{"formula": "Y4Pd4H", "sg": "No. 8", "case": "no spin", "xc": "r2SCAN", "ΔHf [eV per atom]": -0.86}
{"formula": "(101)-oriented TiMoRu2As2 surface", "sg": "No. 11", "xc": "PET-MAD", "E_ads(N2, molecular) (MLIP energies and geometries) [eV]": -1.05}
{"formula": "NaNbN2", "sg": "R-3m", "xc": "r2SCAN", "ΔHf [eV per atom]": -0.99}
{"formula": "LaBiO2Se", "sg": "No. 107", "xc": "HSE06", "calculated VBM–CBM gap [eV]": 2.27}
{"formula": "K3GdO3", "sg": "No. 12", "xc": "r2SCAN", "ΔHf [eV per atom]": -2.06}
{"formula": "TiCoGa5", "sg": "No. 123", "xc": "BEEF-vdW", "theoretical density [g cm⁻³]": 6.87, "Fermi-level density of states [per eV per atom]": 0.44}
{"formula": "{Ca8Tb4}[Hf8](Al12)O48 (dopant: Ce)", "xc": "VASP (PBE)", "host lattice constant [Å]": 12.548, "Eem [eV]": 2.815, "vibrational linewidth at 300 K [meV]": 209}
{"formula": "CaYSi2", "sg": "Pmn21", "xc": "r2SCAN", "cell volume per atom [Å3/atom]": 22.6}
{"formula": "LiF", "sg": "Fm-3m", "xc": "r2SCAN", "net magnetic moment μ [μB per atom]": 0.00}
{"formula": "(111)-oriented γ′-trinickel aluminide surface", "xc": "PBE", "surface energy per unit area [J m-2]": 1.88}
{"formula": "(130)-oriented YAlSi surface", "sg": "No. 63", "xc": "r2SCAN", "vacuum work function [eV]": 3.92}
{"formula": "uranyl peroxide", "sg": "No. 139", "xc": "HSE06", "calculated VBM–CBM gap [eV]": 1.80}
{"formula": "Ba2Ca2Ti2O7(O2)", "sg": "No. 7", "xc": "r2SCAN", "net magnetic moment μ [μB per atom]": 0.00}
{"formula": "V Σ5(210) with C", "xc": "PBE", "E_seg [eV per solute]": -1.34, "embrittling potency of the solute [eV per solute]": -1.01, "segregation energy ΔE_seg for the least favourably bound solute atom [eV]": -1.34, "grain boundary excess volume per unit area [Å]": 0.299}
{"formula": "Mg15Os6Sb2H36", "sg": "No. 44", "case": "substitutional Li on the Mg site (LiMg)", "xc": "the study of a defect (r2SCAN, against HSE06's band edges, with one trapped carrier's self-interaction removed)", "ΔHf of the defect at EF = E_VBM + Eg/2 in its most favorable growth limit [eV]": 0.63}
{"formula": "α-lithium oxide", "xc": "r2SCAN", "net magnetic moment μ [μB per atom]": 0.00}
{"formula": "Ba in a 30 nm thick Ga25In11N36 layer", "xc": "VASP (PBE+U)", "energy level above the valence-band maximum (VBM) [eV]": 0.9954, "electron capture barrier ΔEb [eV]": 0.323, "decimal logarithm of the non-radiative Shockley–Read–Hall lifetime [s]": -6.06, "IQE at J = 1000 A/cm² [%]": 63.5}
{"formula": "LaIrSb", "sg": "No. 62", "case": "compare: mixture", "xc": "PBEsol", "volume V from the PBE functional revised for solids (PBEsol) [Å3/atom]": 22.63, "formation energy calculated with the PBEsol functional [eV per atom]": -0.873}
{"formula": "TiN on 1.8 nm HfO2 and 0.7 nm SiO2, cap plane with 1 Al and 2 Zr, oxygen plane with 3 vacant, contact plane with 4 vacant", "xc": "Our DFT code (r2SCAN)", "threshold voltage [V]": 0.0998, "log₁₀(J_gate) [A/cm²]": -3.02, "EWF [eV]": 4.30}
{"formula": "GaSb grown in a hydrogen ambient (10^−4 bar, 400 °C, anion share 0.55) with Zn at a doping level of 10^19.26 cm⁻³ and given a post-growth anneal at 350 °C", "xc": "Our DFT code (r2SCAN)", "log10 of the hole concentration in cm⁻³": 19.26, "log₁₀ of the solute saturation concentration in cm⁻³": 20.55, "dopant supersaturation [eV]": -0.573}
{"formula": "SrZnH4", "sg": "No. 88", "xc": "r2SCAN", "cell volume per atom [Å3/atom]": 12.4}
{"formula": "Ba in Al16Ga20N36", "xc": "HSE06 multiphonon capture (equal parabolas, linear coupling) plus radiative capture", "log₁₀ of the hole capture constant cp [cm³/s]": -12.0}
{"formula": "CuScO2 doped to 10^20.7 cm⁻³ with magnesium and prepared at a growth temperature of 1100 °C, a copper share of 1 and an anion share of 0.7", "xc": "VASP (PBEsol with hybrid band edges)", "acceptor ionisation energy [eV]": 0.256}
{"formula": "KCoS2", "sg": "No. 166", "xc": "diffusion Monte Carlo on cohesion (with LDA's fixed nodes)", "atomisation energy per atom calculated with diffusion QMC [eV per atom]": 3.14}